compound	symmetry	case	theory	remark	result
diamond cubic Si	Fd-3m	interstitial H, net spin 1 μB at charge 0 and 0 μB at charge -1, in a metastable form at charge 0	DD-r²SCAN	one charge is never the lowest (negative U); such values missed their lab check	Eem^vert (e⁻ capture, initial q = 0) 0.49 eV; vertical photoionization energy for electron emission from charge state -1 0.78 eV; vertical optical emission energy, defect to valence band, charge -1 before capture 0.37 eV; E_opt (vertical), hole photoionization to the valence band from charge 0 0.66 eV
amorphous-phase InGaZnO4	-	O atom (bonded to 2 Ga and 1 Zn; 3.92 Å from the defect) at interstitial H (charge -1; as a hydroxyl; nearest metals Ga at 2.2 Å, Zn at 2.4 Å, Ga at 2.4 Å, In at 2.9 Å and Ga at 3.0 Å)	r2SCAN	not checked against measurements; a learned potential made the glass; metals trap two of the electrons, and in HSE06 such forms are almost never as stable as charge +1; includes a lasting rearrangement of the glass; without the cell's charged background, about 0.2 eV higher per unit of positive charge; with the core hole its sign may differ	initial-state O 1s core-level shift (CLS) from the mean O binding energy in the defect-free film -0.18 eV; change in the atom's initial-state O 1s binding energy on introducing the defect -0.16 eV
gas-phase dissociation CoCp(CO)2⁻ → CoCp(CO)⁻ + CO	-	-	ωB97M-V//ωB97X-D3(BJ)	not checked against measurements; unsure, as CCSD(T) disagrees; the double hybrid and the other functionals disagree; spin-contaminated	fragmentation energy at 0 K 0.82 eV
amorphous indium gallium zinc oxide with an atomic ratio of In:Ga:Zn = 5:1:6	-	Ga atom (bonded to 4 O; 3.94 Å from the defect) at an O vacancy holding one H (charge -1; as H on metal; the missing O was bonded to 2 In and 2 Zn; nearest metals Zn at 2.0 Å, Zn at 2.1 Å, In at 2.1 Å, In at 2.3 Å and In at 3.7 Å)	HSE06 on r²SCAN geometries	such values missed their lab check; a learned potential made the glass; metals trap two of the electrons, and in HSE06 such forms are almost never as stable as charge +1; includes a lasting rearrangement of the glass	nuclear quadrupole coupling constant C_Q of ⁷¹Ga 13.7 MHz
gaseous Ge(OEt)3	-	name: triethoxogermanium	ωB97M-V//ωB97X-D3(BJ)	-	change in cation energy upon geometry optimization from the neutral structure -1.40 eV; energy change on structural relaxation of the anion after vertical electron attachment -1.03 eV
Re2C	P63/mmc	r2SCAN structure	HSE06 + Boltzmann transport with a constant mean free path	not checked against measurements	transverse orbital magnetoresistance Δρ/ρ at Bλ = 100 T nm (averaged over three axes) 0.12 %; transverse orbital magnetoresistance Δρ/ρ at Bλ = 1000 T nm (averaged over three axes) 7.7 %; orbital contribution to the longitudinal magnetoresistance at Bλ = 100 T nm, averaged over x, y and z 0.037 %; orbital contribution to the longitudinal magnetoresistance at Bλ = 1000 T nm, averaged over x, y and z 2.5 %
adsorbed Sb cluster of size n = 6 on Ru(0001)	-	most stable three-dimensional or standing geometry	r²SCAN+rVV10	-	shortest Sb-Sb bond length in the cluster 2.97 angstrom; min. distance to a surface ruthenium atom 2.59 angstrom; net atomic charge summed over the cluster, Bader method 0.89 e; net Hirshfeld spin moment of the cluster 0.0 μ_B; cluster/support interaction energy with the isolated cluster kept at its adsorbed geometry (positive for attraction) 15.60 eV
Al_i in amorphous Zr41Si11N48	-	relaxed from the largest voids, site-averaged	r2SCAN	a learned potential made the glass	Bader effective charge of Al at its stable site, positive for electron loss 2.11 e; VB(Al), relaxed site 6.4 Å³; atomic magnetic moment of Al at a local energy minimum 0.0 μ_B; relaxed NN distance around Al 1.86 angstrom